DFT results

## Ta4W4CuRu (space group Cmmm)
LDA results
remark: doubtful: it includes the strain energy of another functional's geometry
mixing enthalpy with respect to I4/mmm Ta2W2Ru and I4/mmm Ta2W2Cu: 24.15 meV per atom